First-principles data

r2SCAN meta-GGA predicts that Vac_K⁰ in tetragonal K2MgSnTe4 [No. 121] (supercell of 32 atoms) (remark: doubtful) has a total magnetic moment per cell of 0.171 μB and a maximum atom-resolved spin moment of 0.007 μB.